Simulation summary

Ru(CO)₂ on Ru(10-11)
functional: rev-vdW-DF2
net charge of the adsorbed species by Bader analysis: -0.93 e
adsorption-induced work function shift Δφ for a surface area of 0.93 nm² per adsorbate: 0.07 eV
top harmonic vibrational frequency of the adsorbed species: 1436 cm^-1

CH₃C(C)O on Mo(110)
functional: rev-vdW-DF2
net charge of the adsorbed species by Bader analysis: -1.47 e
adsorption-induced work function shift Δφ for a surface area of 1.12 nm² per adsorbate: -0.26 eV
top harmonic vibrational frequency of the adsorbed species: 3039 cm^-1